Computed values

clean Pd(111), reaction WCl5 → WCl4* + Cl* (dissociative adsorption), 1.05 nm² surface cell by r²SCAN+rVV10 (remark: its electronic state is in doubt; r2SCAN+rVV10's magnetism here may be an artefact) -> net Bader charge of the reacting Pd atom at the saddle point -0.04 e, net Bader charge of the reacting W atom at the saddle point 1.85 e, net Bader charge of the reacting Cl atom at the saddle point -0.45 e